a-InGaZnO4 (low density, 5.53 g/cc), O atom (bonded to 1 In, 1 Ga and 1 Zn; 2.48 Å from the defect) at interstitial H (charge -1; as H on metal; nearest metals Ga at 1.7 Å, Ga at 2.0 Å, Zn at 2.9 Å, Ga at 2.9 Å and Ga at 3.4 Å) / LAK on r2SCAN geometries (remark: such values missed their lab check; a learned potential made the glass; usually not the lowest form at this charge; includes a lasting rearrangement of the glass) / quadrupole coupling C_Q of ¹⁷O: 3.67 MHz
BPSG with an atomic ratio B:P:Si = 3:2:14 (modeled as Si28B6P4O75), reaction P-O + H2O → P-OH + H-O of one molecule with one P-O bond, at one 1.56 Å bond picked as typical, with the attacked P bonded to 4 O, and the leaving O to 1 P and 1 Si at an angle of 147° to the bond / PBE0-D3(BJ) on r2SCAN+rVV10 geometries (remark: the same calculation in r2SCAN+rVV10 missed its lab check on reaction energies; the glass is a bond-switching model) / reaction energy (from the free gas and the empty glass, negative if favourable): -0.46 eV
amorphous multicomponent oxide with In, Ga and Zn cations in a mole ratio of 2:1:2, In atom (neighbours O at 2.10, 2.10, 2.11, 2.17 and 2.32 Å; nearest metal Zn at 3.08 Å; 5.3 Å from the defect) at an O vacancy (charge +1; the missing O was bonded to 3 In; nearest metals In at 2.1 Å, In at 2.2 Å, In at 2.6 Å, In at 3.3 Å and Zn at 3.5 Å) / r2SCAN (remark: a learned potential made the glass; this form is never the stable one in HSE06) / net s spin on the atom (in its PAW sphere): 0.002 electrons / net p spin on the atom (in its PAW sphere): 0.000 electrons / net d spin on the atom (in its PAW sphere): 0.000 electrons
β-Si3N4(0001) with 6.0 NH2 and 6.0 NH per nm², reaction N-H* + Ti(OiPr)4 → N-Ti(OiPr)3* + iPrOH (first ligand exchange), 1.50 nm² cell / transition-state theory on rev-vdW-DF2//r2SCAN+rVV10 (remark: r2SCAN+rVV10 missed its lab check on barriers; the products lie above the transition state) / log10 of the rate constant of crossing the barrier in s⁻¹ (from the adsorbed state, 100 °C): 4.1 / log10 of the rate constant of crossing the barrier in s⁻¹ (from the adsorbed state, 200 °C): 5.9 / log10 of the rate constant of crossing the barrier in s⁻¹ (from the adsorbed state, 300 °C): 7.1 / log10 of the rate constant of crossing the barrier in s⁻¹ (from the adsorbed state, 400 °C): 7.9
ferroelectric LiNbO3 (R3c, No. 161), Cu_i defect / DD-RSH-CAM (remark: a lower state may be missing; the carriers may be the host's own; a charge may not be stable; a further charge may be stable; this method missed its lab check) / highest stable charge: 5 e
step in which adsorbed AlH(CH3)2Cl and adsorbed ScCl2 react to give adsorbed Al(CH3)2Cl and adsorbed ScHCl2 on Al/Sc-terminated Al3Sc(111) / r2SCAN+rVV10//rev-vdW-DF2 (remark: the same calculation in rev-vdW-DF2 missed its lab check; the barrier may be too low, as DFT didn't follow the whole path; a lower minimum lies just before the saddle; the top lies below the separated reactants or products) / activation barrier from the separately adsorbed reactants: -0.18 eV
amorphous HfO2 with a surface OH density of 6.7 nm⁻², surface Hf atom (bonded to 6 O, and to I of the adsorbate; 3.1 Å below the adsorbate-free surface's top heavy atom) beside intact adsorbed HfI4, coverage 0.84 per nm² / r2SCAN+rVV10 (remark: one small patch, and a learned potential made the glass) / shortest bond length Hf-O: 2.03 Å / longest bond length Hf-O: 2.22 Å / bond length Hf-I (to the adsorbate): 3.34 Å
the reaction AlH2(Me-amd)* → AlH(Me-amd)* + H* on Al-terminated RuAl(100), Me-amd: N,N'-dimethylacetamidinate / harmonic transition-state theory on r2SCAN+rVV10//rev-vdW-DF2 (remark: the same calculation in rev-vdW-DF2 missed its lab check on barriers) / log10 of the forward rate constant in s⁻¹ (200 °C): -0.5 / log10 of the forward rate constant in s⁻¹ (300 °C): 2.0 / log10 of the forward rate constant in s⁻¹ (400 °C): 3.7 / log10 of the backward rate constant in s⁻¹ (300 °C, per site at unit coverages): 9.8 / log10 of the reaction probability per collision from the gas (300 °C): 0.0
conversion of singlet octahedral [MgF(H2O)5]⁺ to singlet trigonal bipyramidal [MgF(H2O)4]⁺ in aqueous solution, balanced by liquid water / ωB97M-V/SMD//B3LYP-D4 with no outer waters (remark: not checked against measurements) / standard Gibbs energy change at 25 °C: 9.4 kJ/mol
the gas-phase dissociation ZnClBr⁻ → ZnCl⁻ + Br / ωB97M-V//ωB97X-D3(BJ) (remark: not checked against measurements) / dissociation energy at 0 K: 2.80 eV
isolated Pd adatom on Ni(111) / transition-state theory on RPBE (remark: the same calculation in r2SCAN+rVV10 missed its lab check on barriers; only a scale, as the barrier is under 3 kT) / rate per path of hopping in the easiest direction (25 °C): 1e+11 s⁻¹ / rate per path of hopping in the easiest direction (100 °C): 1.7e+11 s⁻¹ / rate per path of hopping in the easiest direction (250 °C): 3.2e+11 s⁻¹ / rate per path of hopping in the easiest direction (400 °C): 4.6e+11 s⁻¹
H-covered Ge(111) with one adatom bound to each topmost Ge, etch step (*Ge)3GeF + H2O(g) → (*Ge)2GeF(OH) + *GeH (H2O breaking the Ge-Ge back bond), 1.25 nm² cell / HSE06-D3(BJ)//r2SCAN+rVV10 (remark: its k-points omit Γ, so the gap may be too wide) / theoretical gap of the thin slab with its surface states (before the step): 1.82 eV / highest occupied level of the slab (before the step, relative to vacuum): -5.18 eV / lowest unoccupied level of the slab (before the step, relative to vacuum): -3.36 eV / theoretical gap of the thin slab with its surface states (at the transition state): 1.79 eV / theoretical gap of the thin slab with its surface states (with the products adsorbed): 1.89 eV